Compound, Symmetry, System, Functional, Remark, Bulk modulus B_0 [GPa], expt.
Ti2Pd2GeSi, Pmn21, -, SevenNet-0 (machine-learned potential), -, 149, -
Cu2O, Pn-3m, -, r2SCAN+D3(BJ), -, 130, "bulk modulus 111.96 GPa (298 K, adiabatic)"
Cr3AlN, Pm-3m, on the lattice of Cr3GaN, PBEsol, -, 262, -
GaAlSb2, No. 156, -, MACE-MPA-0 (machine-learned potential), -, 51, -
Ti6AlN7, No. 12, -, PBE, -, 271, -
cobalt, No. 225, -, PBEsol, doubtful, 253, bulk modulus 187 GPa (fcc)
SiVN2F2, No. 6, -, PET-OMat-S (machine-learned potential), -, 40, -
Au3Pd3Sn2, No. 6, -, PET-OMat-S (machine-learned potential), -, 119, -
Ti3PtSi4, No. 6, -, PET-OMat-S (machine-learned potential), -, 139, -
delta-hafnium nitride, -, -, RPBE, -, 258, bulk modulus 306 GPa (rock salt)
Nb2ZrTiO8, No. 111, -, SevenNet-l3i5+D3(BJ) (machine-learned potential), doubtful: the cell is unstable against strain in DFT, 191, -
MoTaAs3, No. 12, -, PET-MAD-S 1.6 (machine-learned potential), -, 108, -
YScInN3, P3m1, -, SevenNet-0+D3(BJ) (machine-learned potential), -, 159, -
silver cobalt oxide, No. 166, on the lattice of NaCoO2, revPBE, -, 243, -
As4O3S3, C2, -, MACE-MPA-0+D3(BJ) (machine-learned potential), -, 22, -
VMnAg5, No. 8, -, PET-OMat-S (machine-learned potential), not the ground state, 86, -